{"formula": "Cu3Au-type MnNi₃", "case": "Pd incorporated on the Mn sublattice, 1 in every 8 substituted", "xc": "DFT (PBEsol)", "substitution energy [eV]": 0.92}
{"formula": "cadmium mercury zinc telluride (CdHgZn₂Te₄)", "sg": "#6", "case": "Bi incorporated on the Te sublattice (next to 2 Cd, 1 Hg and 1 Zn), 1 in every 16 substituted", "xc": "r2SCAN meta-GGA", "lattice constant a [Å]": 7.451, "lattice constant b [Å]": 4.437, "lattice constant c [Å]": 7.725, "mean distance from the doped site to its 4 nearest neighbours [Å]": 2.773, "change in volume per atom [%]": 0.165}
{"formula": "intermetallic TaCuZn₂", "case": "(110) film, ca. 8 Å thick, outermost copper exchanged for gold", "xc": "HSE06 hybrid DFT", "work function [eV]": 4.43}
{"formula": "manganese iron germanide (Mn₂FeGe₃)", "sg": "#65", "xc": "DFT (PBEsol)", "density of states within about 0.4 eV of the Fermi level [states/eV per atom]": 0.552, "spin polarisation near the Fermi level [%]": -21.09, "largest spin moment on one atom [μB]": 1.928}
{"formula": "LaCu2SnSb", "sg": "Cmme", "case": "Pd substituting for Cu (5-fold site), 1 in 12", "xc": "r2SCAN+SOC", "remark": "doubtful: it includes the strain energy of another functional's geometry", "substitution energy [eV]": -1.00}
{"formula": "Ta3W3C2N4", "sg": "P3m1", "xc": "DFT (PBEsol)", "density of states within about 0.4 eV of the Fermi level [states/eV per atom]": 0.177}
{"formula": "Hf₄Ta₄Te₃Se", "sg": "#107", "xc": "MACE-MPA-0 (machine-learned potential)", "remark": "doubtful: it includes the strain energy of another functional's geometry", "energy of mixing from HfTaSe and HfTaTe in the P4/nmm structure [meV/atom]": 4.318}
{"formula": "Pt2SeS", "sg": "P4/mmm", "xc": "GFN1-xTB (tight binding)", "volume [Å³ per atom]": 17.8}
{"formula": "Pd6AuSb2", "sg": "C2/m", "case": "(010) surface, 8.3 Å film", "xc": "HSE06 hybrid DFT", "calculated band gap [eV]": 0.00}
{"formula": "HfZr3Mo2Si4", "sg": "Amm2", "xc": "r2SCAN meta-GGA", "transverse speed of sound in a polycrystal [km/s]": 3.885, "elastic Debye temperature [K]": 498.8}
{"formula": "Ni5Ga2Si", "sg": "I4/mmm", "case": "(100) surface, 9.1 Å film", "xc": "DFT (PBEsol)", "density of states within about 0.2 eV of the Fermi level [states/eV per atom]": 0.753}
{"formula": "CuClI", "sg": "#12", "case": "sheet, 1 layer thick", "xc": "TM", "density of states within about 0.2 eV of the Fermi level [states/eV per atom]": 0.751}
{"formula": "intermetallic NiAgCu₄Al₂", "sg": "#160", "xc": "r2SCAN meta-GGA", "lattice constant a [Å]": 4.143, "lattice constant c [Å]": 20.40, "density [g/cm³]": 7.799, "mean distance to the nearest neighbour [Å]": 2.482, "shortest distance between two atoms [Å]": 2.430}
{"formula": "sodium lanthanum titanium oxide (NaLaTiO₄)", "sg": "#129", "case": "(100)-oriented surface, 9.4 Å thick", "xc": "HSE06 hybrid DFT", "electron affinity [eV]": 1.43}
{"formula": "V2MoB6", "sg": "P6/mmm", "case": "Mn substituting for V, 1 in 6", "xc": "HSE06 hybrid DFT", "density of states within about 0.4 eV of the Fermi level [states/eV per atom]": 0.283, "spin polarisation near the Fermi level [%]": 0.61, "net spin moment of the cell [μB]": 4.619, "largest spin moment on one atom [μB]": 3.626}
{"formula": "lanthanum cobalt carbide (LaCoC₂)", "sg": "#9", "case": "Ni incorporated on the Co sublattice, 1 in every 8 substituted", "xc": "HSE06 hybrid DFT", "calculated widest gap near the Fermi level [eV]": 0.347, "calculated gap between filled and empty levels [eV]": 0.000}